First-principles data

Compound & Space group & System & Method & Remark & Surface energy [J/m²] \\
\hline
InN$_{3}$ScY (11-20) surface & P3m1 & film thickness 8.4 Å & PET-OMAD-S+D3(BJ) (machine-learned potential) & - & 2.75 \\
Hg2ZnSSe2 & Cm & (010) surface, 8.5 Å film & PBEsol+U & doubtful: it includes the strain energy of another functional's geometry & 0.26 \\
Al$_{2}$GaP$_{3}$ (11-20) surface & P3m1 & film thickness 5.8 Å & revPBE & doubtful: it includes the strain energy of another functional's geometry & 0.83 \\
CrLi$_{2}$O$_{3}$ (010) surface & Cc & film thickness 8.4 Å & GGA-PBE & - & 0.80 \\
Cd$_{2}$ClP (11-20) surface & R3m & film thickness 8.6 Å & WC & doubtful: it includes the strain energy of another functional's geometry & 0.29 \\
In$_{2}$Ni$_{3}$Sb$_{2}$ (010) surface & Cm & film thickness 6.1 Å & MACE-MPA-0 (machine-learned potential) & - & 0.87 \\
AlCu (11-20) surface & R-3m & film thickness 8.3 Å & EAM (force field) & - & 1.46 \\
awaruite (FeNi$_{3}$) & - & (111) surface, film thickness 10.2 Å & GGA-PBE & - & 2.02 \\
PdAg3 & P-6m2 & (11-20) surface, 8.5 Å film & PET-MAD-S 1.6 (machine-learned potential) & - & 1.24 \\
COV$_{2}$ (11-20) surface & R-3m & film thickness 5.8 Å & SevenNet-l3i5 (machine-learned potential) & - & 2.20 \\
W3Mo2 & C2/m & (100) surface, 10.6 Å film & vdW-DF-cx & doubtful: it includes the strain energy of another functional's geometry & 3.95 \\
TiMo & Cmmm & (100) surface, 7.9 Å film & GGA-PBE & - & 2.41 \\